First-principles data

SrPt2Sn2 (space group P21/m) by r²SCAN => G-modulus 23.5 GPa, elastic modulus (E) 65.1 GPa, Poisson's ratio ν 0.39, density 10.2 g/cc, bulk modulus (K) 96.3 GPa, universal anisotropy index (5G_V/GR + KV/KR − 6) 1.6
K3Na8Fe(NO3)2(SO4)6·6H2O (space group R-3) by r²SCAN+U+rVV10 => valence band edge splitting ΔEv between spin channels 0.00 eV, spin splitting between the conduction band edges 1.65 eV
Sc3ZrTi2N6 (space group #12) by r²SCAN => Ti–N nearest-neighbor distance 2.16 angstrom, Sc–N nearest-neighbor distance 2.20 angstrom, Zr–N nearest-neighbor distance 2.22 angstrom
In2Ga3 (space group R-3m) by r²SCAN => hyperbolic bandwidth 0.00 eV, mean interband ε″ (800–2500 nm) 113
WNi (space group P21/m) by r²SCAN => average volume per atom 13.1 Å^3/atom
Na2BaNpF8 (space group #119), Np-237 Mossbauer data by r²SCAN => Np isomer shift relative to NpAl2 -4 mm/s
ZrTi2Pd3 (space group P4/mmm) by r²SCAN => interband contribution to ε2 at 0.5 eV 115, interband contribution to ε2 at 0.75 eV 58, interband contribution to ε2 at 1 eV 38, interband contribution to ε2 at 1.25 eV 28, interband contribution to ε2 at 1.5 eV 22, interband contribution to ε2 at 2 eV 13
Pb2(SeO4)F2 (space group #15) by HSE => calculated direct band gap 4.86 eV, calculated band gap including spin-orbit coupling 4.41 eV, calculated min. direct gap (incl. SOC) 4.57 eV
Zr3PdZn2 (space group P4mm) by r²SCAN => Zr 4d orbital occupancy per atom 3.2, mean energy of the filled zirconium 4d states measured from the Fermi level -1.66 eV, Pd 4d orbital occupancy per atom 9.3, mean energy of the filled palladium 4d states measured from the Fermi level -3.58 eV, Zn 3d orbital occupancy per atom 9.9, mean energy of the filled zinc 3d states measured from the Fermi level -7.33 eV
La2Pt3CuGe4 (space group #115) by r²SCAN => 450 nm reflectance 43 %, 550 nm reflectance 44 %, 633 nm reflectance 48 %, 650 nm reflectance 50 %
Cs2Rb5Au3O2 (space group #139) by r²SCAN with spin–orbit coupling => SOC-induced valence-band spin splitting 0.00 meV, VB spin-splitting coefficient α 0.00 eV Å, SOC-induced conduction-band spin splitting 0.00 meV, spin-splitting coefficient α for conduction electrons 0.00 eV Å
C7H8O9PbS (space group #2) by r²SCAN+rVV10 => elastic constant C24 -0.9 GPa, elastic constant C25 -2.4 GPa, elastic constant C26 -33.3 GPa, elastic constant C34 -1.2 GPa, elastic constant C35 -4.4 GPa, elastic constant C36 -0.4 GPa
TaWMo4 (space group Cmmm) by r²SCAN => K0 271 GPa
Ag3UI2Cl6 (space group C2/m) by r²SCAN+U => magnetization 0.032 T
MgIBr (space group #11) by r²SCAN+rVV10 => convex hull distance ΔE_hull 13 meV atom⁻¹, crystal binding energy relative to isolated atoms 3.04 eV/atom, density 4.13 g/cc, formation energy with SOC -1.442 eV/atom
YPS4 (space group #14) by r²SCAN+rVV10 => Y 4d orbital occupancy per atom 1.7, P 3p orbital occupancy per atom 2.8, S 3p orbital occupancy per atom 4.5, occupied S 3p band center relative to the valence band maximum -2.22 eV